Computed values

When a 5-layer stack of InSe in AbbA BccB AbbA BccB CaaC stacking (registry given bottom first, anions in caps) is calculated with rev-vdW-DF2 (remark: not checked against measurements), the valence band maximum relative to the vacuum above is -5.592 eV and the conduction band minimum relative to the vacuum above is -5.072 eV.